DFT results

[r2SCAN+SOC] Ta3V2C5 (1 1 0) surface (I4/mmm, No. 139), 8.7 Å film: workfunction = 3.74 eV
[r2SCAN+rVV10] Rh7Pt5 (C2/m, No. 12), Au incorporated on the Pt sublattice (next to 3 Pt and 9 Rh), 10% Au: density of states N(E) averaged over approximately EF ± 0.4 eV = 1.507 states/eV per atom
[SevenNet-l3i5 (machine-learned potential)] SnGeTe2, S substituting for Te (5-fold site) in a sheet, 1 in 18: substitution energy = -0.41 eV
[LDA] RbSrSb (P4/nmm, No. 129) (remark: doubtful): reciprocal of the direction-averaged inverse hole effective mass = 0.881 m₀
[PBEsol] ordered Hf0.25Zr0.5Ti0.25N (1 1 0) surface (P4mm, No. 99), 4.5 Å film: workfunction = 2.69 eV
[r2SCAN] MgScPt (0 0 1) surface (Pnma, No. 62), 16.5 Å film: average nearest-neighbour interatomic distance = 2.676 angstrom, slab thickness between the outermost nuclei = 14.93 angstrom, shortest interatomic contact = 2.600 angstrom
[LDA] ordered Zr0.5Ti0.5Te2 (P2/m, No. 10), neutral N interstitial defect, 48-atom cell: density of states N(E) averaged over approximately EF ± 0.4 eV = 0.435 states/eV per atom
[r2SCAN] Sr2AgGa (1 1 0) surface (P4/mmm, No. 123), 8.1 Å film: workfunction = 2.93 eV
[r2SCAN] Zr3RhPd2Al3 (10-10) surface (P-62m, No. 189), 12.4 Å film: density of states N(E) averaged over approximately EF ± 0.2 eV = 0.670 states/eV per atom
[HSE06+D3(BJ)] ordered Sb2S0.5Se0.5Te2 (R3m, No. 160), neutral Se interstitial, 40-atom cell: computed energy gap between occupied and unoccupied states = 0.000 eV
[PBEsol] CrAsTe (1 0 0) surface (Pca2_1, No. 29), 9.4 Å film: electron affinity (EA) = 4.73 eV
[r2SCAN+SOC] Au3Cu2 (C2/m), (001) surface, 8.9 Å film (remark: doubtful: it includes the strain energy of another functional's geometry): E_surf = 1.20 J m-2 [experimental value: Cu0.4Au0.6 (alloy): mean surface energy 0.91 J/m² (1123 K)]
[LDA] La3Ni2Ge2 (Immm, No. 71): computed E_gap = 0.00 eV
[r2SCAN-L] lanthanum yttriate (LaYO3) (P-6m2, No. 187), Cl incorporated on the O sublattice, 1 in 18: computed widest band gap in the vicinity of the Fermi level = 1.986 eV, computed energy gap between occupied and unoccupied states = 0.000 eV
[SCAN] Mg4RhAg (P4/mmm, No. 123), Zn incorporated on the Ag sublattice, 1 in 4 (remark: doubtful): density of states N(E) averaged over approximately EF ± 0.4 eV = 0.303 states/eV per atom
[r2SCAN+D3(BJ)-ATM] Ti2V2AlN3 (P63/mmc), O substituting for N (next to 6 Ti), 16.7% O: density of states N(E) averaged over approximately EF ± 0.4 eV = 0.513 states/eV per atom
[PBEsol] Hf5C3Sn2 (P-1, No. 2), neutral C vacancy (site 1 of 2), 30-atom cell: density of states N(E) averaged over approximately EF ± 0.4 eV = 0.361 states/eV per atom
[r2SCAN] TiV5Sn2 (P-4m2, No. 115): density of states N(E) averaged over approximately EF ± 0.4 eV = 1.302 states/eV per atom
[PBEsol] MgAu2Bi (1 1 0) surface (P4/mmm, No. 123), 9.7 Å film: computed E_gap = 0.00 eV
[r2SCAN] BaLaO2I (I4mm, No. 107): a = 4.275 angstrom, unit-cell edge length c = 14.24 angstrom, mass density = 5.552 g/cm^3, average nearest-neighbour interatomic distance = 2.683 angstrom, mean La–neighbor distance (4 nearest neighbors) = 2.336 angstrom
[PBEsol] Ag4TaVP2O12 (Cm, No. 8): mass density = 5.967 g/cm^3, average nearest-neighbour interatomic distance = 1.743 angstrom, a = 12.83 angstrom, b-axis lattice constant = 6.380 angstrom, unit-cell edge length c = 6.246 angstrom, cell angle beta (conventional cell) = 92.95 deg
[HSE12] YScAgCu (1 1 0) surface (F-43m, No. 216), 9.7 Å film: computed E_gap = 0.00 eV
[PBEsol] Sc2CoGa (Fm-3m, No. 225), neutral Sc on the Ga site, 32-atom cell, from the pure elements (remark: not the ground state): formation enthalpy = 2.46 eV
[PBEsol] YSc3C2S2 (P3m1, No. 156), neutral Sc vacancy (site 3 of 3), 32-atom cell, from the pure elements: formation enthalpy = 7.20 eV